Computed values

| crystal | space group | theory | average volume per atom [A^3/atom] |
|---|---|---|---|
| EuZnAsH | P3m1, no. 156 | r2SCAN meta-GGA | 17.5 |
| Ti4AuZnN2 | P-6m2 | r2SCAN meta-GGA | 13.2 |